r2SCAN predicts that monoclinic Au$_3$Sn$_6$Bi$_2$Sb (space group C2/m, #12) has a density of 9.637 g/cm³, a mean distance to the nearest neighbour of 2.902 Å, a lattice constant a of 7.423 Å, a lattice constant b of 12.76 Å, a lattice constant c of 7.141 Å and a β of the conventional cell of 110.1 °.

HSE06 gives rhombohedral CaCd$_2$ZnS$_4$ (space group R3m, #160) a density of 3.755 g/cm³, a mean distance to the nearest neighbour of 2.491 Å, a lattice constant a of 4.134 Å, a lattice constant c of 41.11 Å and a mean distance from the S site to its 4 nearest neighbours of 2.547 Å.

r2SCAN gives In2B3N2Sb3 (space group Imm2) a density of 6.057 g/cm³, a mean distance to the nearest neighbour of 2.143 Å, a lattice constant a of 3.261 Å, a lattice constant b of 3.303 Å, a lattice constant c of 33.36 Å and a mean distance from the N site to its 2 nearest neighbours of 1.808 Å.

r2SCAN gives rhombohedral BeHg$_2$ZnTe$_4$ (space group R3m, #160) a density of 6.726 g/cm³, a mean distance to the nearest neighbour of 2.640 Å, a lattice constant a of 4.395 Å, a lattice constant c of 43.66 Å and a mean distance from the Be site to its 4 nearest neighbours of 2.581 Å.

PBEsol predicts that LuOs2Al2B (space group P4/mmm) (remark: doubtful) has a density of 11.11 g/cm³, a mean distance to the nearest neighbour of 2.317 Å, a lattice constant c of 5.341 Å and a mean distance from the Lu site to its 2 nearest neighbours of 2.670 Å.

r2SCAN gives trigonal HgZn$_5$S$_3$Te$_3$ (space group P3m1, #156) a density of 5.581 g/cm³, a mean distance to the nearest neighbour of 2.456 Å, a lattice constant a of 4.102 Å, a lattice constant c of 20.55 Å and a mean distance from the Hg site to its 4 nearest neighbours of 2.703 Å.

r2SCAN predicts that tetragonal V$_2$MoPd (space group P4/mmm, #123) has a density of 8.843 g/cm³, a mean distance to the nearest neighbour of 2.620 Å, a lattice constant a of 3.082 Å, a lattice constant c of 6.013 Å and a mean distance from the V site to its 14 nearest neighbours of 2.824 Å.

HSE06 gives trigonal RbHgAlF$_6$ (space group P312, #149) a density of 4.399 g/cm³, a mean distance to the nearest neighbour of 1.989 Å, a lattice constant a of 5.652 Å, a lattice constant c of 5.826 Å and a mean distance from the Al site to its 6 nearest neighbours of 1.819 Å.

r2SCAN gives trigonal Ga$_2$AlAsN$_2$ (space group P3m1, #156) a density of 5.182 g/cm³, a mean distance to the nearest neighbour of 2.030 Å, a lattice constant a of 3.397 Å, a lattice constant c of 8.640 Å and a mean distance from the N site to its 4 nearest neighbours of 2.015 Å.

r2SCAN predicts that rhombohedral CdPbF$_6$ (space group R$\bar{3}$, #148) has a density of 5.767 g/cm³, a mean distance to the nearest neighbour of 2.095 Å, a lattice constant a of 5.311 Å, a lattice constant c of 15.33 Å and a mean distance from the Cd site to its 6 nearest neighbours of 2.222 Å.

PBEsol predicts that Ra4Sr2Se5S (space group C2/m) has a density of 5.955 g/cm³, a mean distance to the nearest neighbour of 3.184 Å, a lattice constant a of 8.029 Å, a lattice constant b of 13.89 Å, a lattice constant c of 8.028 Å and a β of the conventional cell of 110.2 °.

r2SCAN gives rhombohedral BeZn$_4$S$_3$Se$_2$ (space group R3m, #160) a density of 4.403 g/cm³, a mean distance to the nearest neighbour of 2.298 Å, a lattice constant a of 3.818 Å, a lattice constant c of 47.02 Å and a mean distance from the Be site to its 4 nearest neighbours of 2.236 Å.

r2SCAN gives hexagonal CdTi (space group P$\bar{6}$m2, #187) a density of 6.978 g/cm³, a mean distance to the nearest neighbour of 2.916 Å, a lattice constant a of 3.021 Å, a lattice constant c of 14.47 Å and a mean distance from the Cd site to its 12 nearest neighbours of 3.047 Å.

r2SCAN gives Pd5Cu (space group P-62m) a density of 11.38 g/cm³, a mean distance to the nearest neighbour of 2.706 Å, a lattice constant a of 4.719 Å, a lattice constant c of 4.508 Å and a mean distance from the Cu site to its 12 nearest neighbours of 2.730 Å.

r2SCAN predicts that Sr6S5 (space group C2/m) has a density of 3.439 g/cm³, a mean distance to the nearest neighbour of 3.015 Å, a lattice constant a of 7.403 Å, a lattice constant b of 12.82 Å, a lattice constant c of 7.405 Å and a β of the conventional cell of 109.5 °.

r2SCAN predicts that Al7N3Sb4 (space group R3) has a density of 4.548 g/cm³, a mean distance to the nearest neighbour of 2.190 Å, a lattice constant a of 9.873 Å, a lattice constant c of 9.314 Å and a mean distance from the Al site to its first shell of neighbours of 2.135 Å.

PBEsol predicts that monoclinic TaSb$_4$ (space group C2/c, #15) has a density of 8.085 g/cm³, a mean distance to the nearest neighbour of 2.735 Å, a lattice constant a of 6.451 Å, a lattice constant b of 13.21 Å, a lattice constant c of 6.825 Å and a β of the conventional cell of 109.3 °.

r2SCAN predicts that monoclinic Ru$_2$Pt (space group C2/c, #15) has a density of 15.64 g/cm³, a mean distance to the nearest neighbour of 2.674 Å, a lattice constant a of 8.185 Å, a lattice constant b of 4.725 Å, a lattice constant c of 5.162 Å and a β of the conventional cell of 122.3 °.

r2SCAN gives SrB2O4 (space group Cccm) a density of 3.828 g/cm³, a mean distance to the nearest neighbour of 1.634 Å, a lattice constant a of 4.043 Å, a lattice constant b of 8.596 Å, a lattice constant c of 8.648 Å and a mean distance from the Sr site to its 8 nearest neighbours of 2.606 Å.

HSE06 gives tetragonal germanium oxide (GeO$_2$) (space group I$\bar{4}$m2, #119) a density of 3.289 g/cm³, a mean distance to the nearest neighbour of 1.738 Å, a lattice constant a of 9.081 Å, a lattice constant c of 5.124 Å and a mean distance from the Ge site to its 4 nearest neighbours of 1.740 Å. In experiments on GeO2 (rutile structure, P42/mnm), the density is 6.279 g/cm³ (298 K).

r2SCAN gives orthorhombic Zr$_3$Ir$_2$NiZnAl$_2$ (space group Amm2, #38) a density of 9.236 g/cm³, a mean distance to the nearest neighbour of 2.610 Å, a lattice constant a of 3.435 Å, a lattice constant b of 12.25 Å, a lattice constant c of 7.144 Å and a mean distance from the Zr site to its 13 nearest neighbours of 2.999 Å.

r2SCAN gives Nb6WAl (space group Cmmm) a density of 9.155 g/cm³, a mean distance to the nearest neighbour of 2.802 Å, a lattice constant a of 6.602 Å, a lattice constant b of 9.215 Å, a lattice constant c of 4.581 Å and a mean distance from the W site to its 8 nearest neighbours of 2.797 Å.

r2SCAN gives tetragonal ordered Al$_{0.5}$In$_{0.5}$N (space group P$\bar{4}$m2, #115) a density of 5.511 g/cm³, a mean distance to the nearest neighbour of 1.975 Å, a mean distance from Al to its 4 nearest neighbours of 1.919 Å and a mean distance from In to its 4 nearest neighbours of 2.145 Å.

PBEsol gives HgGeF6 (space group R-3) a density of 5.822 g/cm³, a mean distance to the nearest neighbour of 1.877 Å, a lattice constant a of 5.193 Å, a lattice constant c of 14.19 Å and a mean distance from the Ge site to its 6 nearest neighbours of 1.816 Å.

r2SCAN gives tetragonal Sc$_2$ZrGaO (space group P4/mmm, #123) a density of 5.336 g/cm³, a mean distance to the nearest neighbour of 2.340 Å, a lattice constant a of 4.270 Å, a lattice constant c of 4.554 Å and a mean distance from the O site to its 6 nearest neighbours of 2.182 Å.

r2SCAN predicts that orthorhombic TiRuNiZn (space group Pmmm, #47) has a density of 8.716 g/cm³, a mean distance to the nearest neighbour of 2.532 Å, a lattice constant a of 3.199 Å, a lattice constant b of 3.924 Å, a lattice constant c of 4.143 Å and a mean distance from the Ti site to its 14 nearest neighbours of 2.743 Å.

r2SCAN gives monoclinic Zr$_2$TaCN (space group C2, #5) a density of 9.214 g/cm³, a mean distance to the nearest neighbour of 2.213 Å, a lattice constant a of 9.697 Å, a lattice constant b of 5.615 Å, a lattice constant c of 6.143 Å and a β of the conventional cell of 122.9 °.

r2SCAN+rVV10 gives rhombohedral VZrSnSe$_6$ (space group R3, #146) a density of 5.574 g/cm³, a mean distance to the nearest neighbour of 2.544 Å, a lattice constant a of 6.487 Å, a lattice constant c of 18.02 Å and a mean distance from the V site to its 6 nearest neighbours of 2.521 Å.

r2SCAN predicts that triclinic ordered GeAl$_{1.5}$Ga$_{0.5}$O$_4$ (space group P1, #1) has a density of 3.594 g/cm³, a mean distance to the nearest neighbour of 1.772 Å, a lattice constant a of 4.992 Å, a lattice constant b of 5.415 Å, a lattice constant c of 8.147 Å and a mean distance from Ga to its 4 nearest neighbours of 1.841 Å.

HSE06 gives orthorhombic Ag$_2$CdSnS$_2$Se$_2$ (space group Fmm2, #42) a density of 5.249 g/cm³, a mean distance to the nearest neighbour of 2.506 Å, a lattice constant a of 8.221 Å, a lattice constant b of 8.419 Å, a lattice constant c of 12.23 Å and a mean distance from the Sn site to its 4 nearest neighbours of 2.481 Å.

r2SCAN gives trigonal PdAg$_2$Br$_6$ (space group P$\bar{3}$1m, #162) a density of 5.743 g/cm³, a mean distance to the nearest neighbour of 2.593 Å, a lattice constant a of 6.606 Å, a lattice constant c of 6.132 Å and a mean distance from the Br site to its first shell of neighbours of 2.538 Å.

r2SCAN predicts that tetragonal LaNiGa$_5$ (space group P4/mmm, #123) has a density of 6.926 g/cm³, a mean distance to the nearest neighbour of 2.669 Å, a lattice constant a of 4.326 Å, a lattice constant c of 6.998 Å and a mean distance from the Ni site to its 8 nearest neighbours of 2.514 Å.